{"compound": "bare Ir(111)", "system": "intact adsorbed SiH3(NiPr2), coverage 0.98 per nm²", "method": "r²SCAN on r²SCAN+rVV10 geometries", "remark": "at best metastable, as a reacted form is lower", "work function Φ of the adsorbate/substrate system [eV]": 5.17}
{"compound": "Rh(acac)(cod) adsorbed on Rh(211) precovered with 5.6 CH3 per nm²", "system": "1.78 nm² cell, acac: acetylacetonate, cod: 1,5-cyclooctadiene", "method": "rev-vdW-DF2", "remark": "this method missed its lab check on clean surfaces", "adsorption energy (negative values indicate binding) [eV]": -0.97, "adsorption energy relative to that on the clean surface (positive = destabilized) [eV]": 2.54}
{"compound": "GaN (P63mc) with Sb on 2.78% of the N sites (1.2×10²¹ cm⁻³)", "system": "periodic array of neutral dopants, at the undoped r2SCAN lattice, site symmetry 3m", "method": "r²SCAN", "remark": "not checked against measurements", "interatomic distance from Sb averaged over its first nearest neighbors (1NN) [Å]": 2.351, "length of the shortest bond to antimony [Å]": 2.345, "longest Sb nearest-neighbor bond length [Å]": 2.369, "off-site displacement of the antimony atom [Å]": 0.09, "average distance from the original host atom to its nearest neighbors before substitution [Å]": 1.948}
{"compound": "free-standing (011) slab of polar orthorhombic (Pca21) HfO2 with 8 cation layers", "system": "bulk polarization along c, pristine surfaces", "method": "r²SCAN+rVV10", "remark": "not checked against measurements; it may have no barrier to the lower form; only metastable; the k-mesh can miss a band edge", "ionization potential of the positively poled surface [eV]": 4.42, "VBM depth below the vacuum level of the negative polar face [eV]": 6.48, "electron affinity E_vac − E_C on the side with positive bound polarization charge [eV]": 1.75, "P− surface electron affinity [eV]": 3.81, "theoretical E_g (counting any surface states) [eV]": 2.7}
{"compound": "reaction Al(CH3)* → Al* + CH3* on Al/Cu-terminated θ-CuAl2(101)", "method": "optB88-vdW//rev-vdW-DF2", "remark": "the same calculation in rev-vdW-DF2 missed its lab check", "intrinsic activation energy of the surface step, from the adsorbed reactant [eV]": 0.76}
{"compound": "an N vacancy near the interface of Si3N4 on GaN(1-100)", "system": "4.1 Å into the amorphous Si3N4 from interface 2, at a site bonded to 3 Si", "method": "HSE06", "remark": "one site in one model", "net spin polarization N↑ − N↓ in charge state 0 [Bohr magnetons]": 1, "shortest Si-Si distance across the vacancy in charge state 0 [Å]": 2.49, "maximum Hirshfeld spin moment on a single atom (Si), charge state 0 [Bohr magnetons]": 0.45}
{"compound": "Zn solute at the Σ5(310)[001] STGB in bcc W", "system": "1 solute atom per 0.79 nm²", "method": "RPBE", "remark": "only its sign in r2SCAN was checked against measurements", "Rice-Wang strengthening energy per solute atom (positive = strengthening, negative = embrittling), solute in its most stable site on either fracture surface [eV]": -1.88}
{"compound": "amorphous In-Ga-Zn oxide (In:Ga:Zn = 1:4:1)", "system": "O atom (bonded to 2 Ga and 1 Zn; 2.83 Å from the defect) at an O vacancy (charge 0; the missing O was bonded to 3 Ga; nearest metals Ga at 1.2 Å, Ga at 1.7 Å, Ga at 3.0 Å, Zn at 3.1 Å and Ga at 3.5 Å)", "method": "HSE06 on r²SCAN geometries", "remark": "such values missed their lab check; a learned potential made the glass", "¹⁷O quadrupolar coupling constant C_Q [MHz]": 4.44}
{"compound": "interstitial O near the interface of amorphous HfO2 on amorphous In3GaZn2O8", "system": "0.3 Å into the amorphous In3GaZn2O8 from interface 2, bonded to 1 Hf + 1 In + 1 O at charge 0, bonded to 2 Hf + 1 In at charge -2", "method": "HSE06", "remark": "one site in one model; shallow levels aren't counted; its depth differs with its charge", "equilibrium trap charge state with E_F at E_v of a-In3GaZn2O8 [e]": 0.00, "stable charge state at the CBM of amorphous In3GaZn2O8 [e]": -2}
{"compound": "the gas-phase dissociation PPhCl2 → PCl2 + Ph", "method": "CCSD(T)//ωB97X-D3(BJ)", "remark": "not checked against measurements", "BDE at 0 K [eV]": 3.46}
{"compound": "clean MgO(100) surface", "system": "ordered monolayer of the sulfonic acid C6H6O3S (R-SO3H → RSO3* + H*, R = phenyl, H* on a surface anion), packing density 4.55 molecules/nm², 2 per supercell", "method": "BEEF-vdW on rev-vdW-DF2 geometries", "remark": "this kind of calculation missed its lab check; such changes were mostly too negative", "Φ_coated − Φ_uncoated (step in E_vac at zero band bending) [eV]": 0.24}
{"compound": "hydroxyl-terminated wurtzite ZnO(0001) with bridging OH at a surface density of 5.6 nm⁻²", "system": "surface O atom (bonded to H and Zn, and to Sn of the adsorbate; donating an H bond to O; 0.6 Å above the adsorbate-free surface's top heavy atom) beside the adsorbed product of the step O-H* + SnBr4 → O-SnBr3* + HBr, at a coverage of 0.92/nm²", "method": "r²SCAN ΔSCF on r²SCAN+rVV10 geometries", "remark": "its lab check passed, but had no case like this; the slab has an unscreened polarization field; the slab's own field lowers the top's lines by roughly 0.2 eV against the substrate's; the product may have lower forms", "O 1s binding energy (referenced to the vacuum level of the adsorbate-free surface, calibrated to one measured line) [eV]": 534.60, "XPS chemical shift of O 1s from the substrate component [eV]": 1.33, "ΔBE_initial(O 1s) vs. substrate peak [eV]": 0.73}
{"compound": "parallel bilayer of CdI2-type PbBr2 sliding from AbC AbC to AbC BcA stacking", "system": "registry given bottom first, anions in caps", "method": "optB86b-vdW", "remark": "not checked against measurements", "lattice const. (fixed to the 1L value) [Å]": 4.352}
{"compound": "beta-Si3N4", "space_group": "P63/m", "system": "Sc on Si's site, charge 0, spin 1/2, about Cs symmetry, nucleus: Sc with 4 N at 1.97 to 2.06 Å, part of the defect, 2.06 Å from the atom with the most spin", "method": "r²SCAN on HSE06 geometries", "remark": "not checked against measurements", "scandium-45 quadrupole coupling constant (QCC) [MHz]": 16.2}
{"compound": "Ni2Si", "space_group": "Pnma", "system": "randomly placed Cl atoms on Si sites, 6.2 per 100 lattice sites, or 19% of the Si sites", "method": "PBEsol", "remark": "many defects may have changed form on relaxing", "crystal density [g/cc]": 7.34, "volume change relative to the perfect crystal with the same number of lattice sites (uncertainty at least 0.5 percentage points) [%]": 4.7}
{"compound": "reaction [Ba(OH)(H2O)7]⁺(aq) ⇌ [Ba(OH)2(H2O)6](aq) + H⁺(aq)", "method": "ωB97M-V/SMD//B3LYP-D4 with 12 explicit outer waters", "remark": "this method missed its lab check; the method's mean absolute error on like measurements is 1.6 log units", "ionisation constant pKa at 25 °C": 15.5, "Δ_rG° at 25 °C [kJ mol⁻¹]": 88.7}
{"compound": "Ge-I", "system": "complex of Sn at a substitutional site and H in an interstitial position, at the measured lattice, charge -1, C3v symmetry, local vibrational mode: the 2nd highest of 2, a bend or wag of H across its bond to Ge, 2-fold degenerate", "method": "r²SCAN", "remark": "the cell may be too small", "fraction of the mode's kinetic energy localized on the defect's H atom": 0.99}
{"compound": "Nb_i in a-SiCN:H ([H] = 39 at.%)", "system": "averaged over the lowest-energy site in each cell", "method": "PBEsol on r²SCAN geometries", "remark": "not checked against measurements; the glass is a bond-switching model; inside a band", "(+3/+2) thermodynamic transition level above the valence band edge [eV]": -0.71}
{"compound": "R3m InGaZnO4 with 11.1% of the In atoms replaced by B (1.4×10²¹ cm⁻³)", "system": "host crystal with unmixed Ga and Zn layers at its undoped r2SCAN lattice constants, regularly spaced neutral dopants on sites with mirror symmetry only, without spin-orbit effects", "method": "TASK on r²SCAN geometries", "remark": "the same calculation in HSE06 missed its lab check; another form is close in energy, and other methods may prefer it", "theoretical doping-induced band gap change between the host-like band edges [eV]": -0.050}
{"compound": "HfZrO4", "space_group": "Pc, #7", "system": "complex of C on the O site and N on the O site, polar orthorhombic phase, Hf and Zr in alternate (001) planes, charge 0, spin 1/2, on the O site with 2 Hf and 2 Zr at a mean 2.19 Å and the O site with 2 Hf and 2 Zr at a mean 2.19 Å, about C1 symmetry, nucleus: C with 1 N at 1.43 Å, 2 Zr at 2.19 to 2.20 Å and 2 Hf at 2.38 to 2.60 Å, part of the defect and with the most spin", "method": "HSE06", "isotropic ¹³C hyperfine coupling constant [MHz]": 42.3, "anisotropic ¹³C HFC A_aniso (A∥ = A_iso + 2A_aniso) [MHz]": 49.9, "Voronoi spin population of the atom [electrons]": 0.537, "spin-up minus spin-down s occupation in the atom's PAW sphere [electrons]": 0.015, "PAW-sphere p spin population of the atom [electrons]": 0.269}
{"compound": "the reaction CH3CHCH* → CH2CHCH* + H* on Ni/Si-terminated NiSi(010) (axes b < a < c)", "method": "RPBE//rev-vdW-DF2", "remark": "not checked against measurements", "energy of reaction with all species adsorbed separately [eV]": 0.03}
{"compound": "zinc blende SiC", "system": "Ag on the Si site, neutral charge state, spin magnetic moment 3 μ_B", "method": "HSE06 (partly with r²SCAN force constants) + T-matrix", "remark": "not checked against measurements; leaves out scattering by the defect's spin or reorientation; from a small supercell, whose images affect the defect strongly", "lowest resonance frequency of phonon scattering from scattering phase shifts, sharp and broad resonances alike [THz]": 3.8}
{"compound": "aqueous species Ce(HO2)(O2)(H2O)5⁺", "system": "roughly capped square antiprismatic, singlet, ligand bound by 3 O and 1 OH, protonated at coordinated O; ligand, in any protonation state: peroxide", "method": "ωB97M-V/SMD//B3LYP-D4 with 12 explicit outer waters", "Σq_IAO(outer H2O) [e]": 0.32}
{"compound": "an O vacancy near the interface of amorphous La2O3 on amorphous HfO2", "system": "1.3 Å into the amorphous HfO2 from interface 1, at a site bonded to 3 Hf + 1 La", "method": "HSE06", "remark": "one site in one model; a metastable level; the glass itself may hold the carrier; this method missed its lab check", "vertical transition level relative to the a-La2O3 valence band maximum, q = 0 → -1 [eV]": 4.95, "lattice relaxation energy following the vertical 0 → -1 transition [eV]": 0.75, "vertical transition level relative to the a-La2O3 valence band maximum, q = -1 → 0 [eV]": 3.36, "lattice relaxation energy following the vertical -1 → 0 transition [eV]": 0.84, "mass-weighted distortion ΔQ (0/-1) [amu^½ Å]": 3.7}